compound	method	remark	log10 of the reverse rate constant in s⁻¹ at 300 °C, per site at unit coverages
the reaction Mo(CH2CHCH2)Cp(CO)* → Mo(CH2CHCH2)(Cp)* + CO* on Mo(111)	harmonic transition-state theory on rev-vdW-DF2	this method missed its lab check on barriers; a lower minimum than the products' lies just after the saddle	9.8